First-principles data

Crystal, Case, Theory, Remark, Result
CF₃CO* → CCF₃* + O* on Rh(100), -, harmonic transition-state theory on rev-vdW-DF2, this method missed its lab check on barriers, "log10 of the forward rate constant in s⁻¹ (200 °C) 2.4; log10 of the forward rate constant in s⁻¹ (300 °C) 4.3; log10 of the forward rate constant in s⁻¹ (400 °C) 5.6; log10 of the backward rate constant in s⁻¹ (300 °C, per site at unit coverages) 1.1"
CH₃CH(CH₂)NC(CH₃)NC(CH₃)CH₃(ads) → CH₃C(CH₃)NC(CH₃)NCH(CH₂)CH₂(ads) + H(ads) on Al-terminated NiAl(100), -, harmonic transition-state theory on RPBE//rev-vdW-DF2, -, "log10 of the forward rate constant in s⁻¹ (200 °C) 0.1; log10 of the forward rate constant in s⁻¹ (300 °C) 2.3; log10 of the forward rate constant in s⁻¹ (400 °C) 3.8; log10 of the backward rate constant in s⁻¹ (300 °C, per site at unit coverages) -2.1"
reaction MoH2Cp2* → MoH2(Cp)* + (Cp)* on Mo(321) precovered with 1.8 (Cp) per nm², 1.67 nm² cell, harmonic transition-state theory on RPBE//rev-vdW-DF2, "an adsorbate's ring lies on the surface, and has nearly left its metal; an adsorbed state may be short-lived; it may split as it lands; the barrier may be far too high, as the path may not begin at the reactant's lowest pose; may be too fast, as any rise to the separated fragments isn't counted", log10 of the forward rate constant in s⁻¹ (200 °C) 7.8; log10 of the forward rate constant in s⁻¹ (300 °C) 8.6; log10 of the forward rate constant in s⁻¹ (400 °C) 9.2
SiClCH₃(ads) → CH₃(ads) + SiCl(ads) on Mo₅Si₃(110) with Si termination, -, harmonic transition-state theory on r2SCAN+rVV10//rev-vdW-DF2, the same calculation in rev-vdW-DF2 missed its lab check on barriers, "log10 of the forward rate constant in s⁻¹ (200 °C) -4.4; log10 of the forward rate constant in s⁻¹ (300 °C) -1.4; log10 of the forward rate constant in s⁻¹ (400 °C) 0.7; log10 of the backward rate constant in s⁻¹ (300 °C, per site at unit coverages) 1.4"
*CH₃OH → *CH₂OH + *H on Ir(211) predosed with fluorine to 12.8 atoms nm⁻², 1.09 nm² cell, harmonic transition-state theory on r2SCAN+rVV10//rev-vdW-DF2, the same calculation in rev-vdW-DF2 missed its lab check on clean surfaces' barriers, "log10 of the forward rate constant in s⁻¹ (200 °C) 8.4; log10 of the forward rate constant in s⁻¹ (300 °C) 9.1; log10 of the forward rate constant in s⁻¹ (400 °C) 9.6; log10 of the backward rate constant in s⁻¹ (300 °C, per site at unit coverages) 9.5"
Ru(PF₃)* → Ru* + PF₃* on the Al/Ru-terminated (110) surface of RuAl, -, harmonic transition-state theory on optB88-vdW//rev-vdW-DF2, the same calculation in rev-vdW-DF2 missed its lab check on barriers, "log10 of the forward rate constant in s⁻¹ (200 °C) 9.1; log10 of the forward rate constant in s⁻¹ (300 °C) 9.6; log10 of the forward rate constant in s⁻¹ (400 °C) 10.0; log10 of the backward rate constant in s⁻¹ (300 °C, per site at unit coverages) 5.0"
the reaction Al(iPr-amd)Cl* → AlCl* + iPr-amd* on Al/Cu-terminated θ-CuAl2(101), "iPr-amd: N,N'-diisopropylacetamidinate", harmonic transition-state theory on RPBE//rev-vdW-DF2, -, "log10 of the forward rate constant in s⁻¹ (200 °C) -2.0; log10 of the forward rate constant in s⁻¹ (300 °C) 0.6; log10 of the forward rate constant in s⁻¹ (400 °C) 2.4; log10 of the backward rate constant in s⁻¹ (300 °C, per site at unit coverages) 2.4"
reaction Ru(C2H5)Cp(CO)2* + O* → Ru(CH3CH)Cp(CO)2* + OH* on Ru(10-11), -, harmonic transition-state theory on RPBE//rev-vdW-DF2, "the barrier may be far too high, as the path may not begin at the reactant's lowest pose", "log10 of the forward rate constant in s⁻¹ (200 °C, per site at unit coverages) -3.6; log10 of the forward rate constant in s⁻¹ (300 °C, per site at unit coverages) -0.7; log10 of the forward rate constant in s⁻¹ (400 °C, per site at unit coverages) 1.4"
"SiHOCH₃_ad → CH₃O_ad + SiH_ad on ZrSi₂(021) (Si-term., c < a < b)", -, harmonic transition-state theory on rev-vdW-DF2, this method missed its lab check on barriers, "log10 of the forward rate constant in s⁻¹ (200 °C) 8.4; log10 of the forward rate constant in s⁻¹ (300 °C) 9.3; log10 of the forward rate constant in s⁻¹ (400 °C) 9.9; log10 of the backward rate constant in s⁻¹ (300 °C, per site at unit coverages) 1.2"
elementary step Al(C₂H₅)I₂* → AlI₂* + C₂H₅* over Al/Cu-terminated η2-CuAl(001) with lattice axes ordered b < c < a, -, harmonic transition-state theory on rev-vdW-DF2, this method missed its lab check on barriers, "log10 of the forward rate constant in s⁻¹ (200 °C) 6.5; log10 of the forward rate constant in s⁻¹ (300 °C) 7.5; log10 of the forward rate constant in s⁻¹ (400 °C) 8.2; log10 of the backward rate constant in s⁻¹ (300 °C, per site at unit coverages) 8.1; log10 of the reaction probability per collision from the gas (300 °C) 0.0"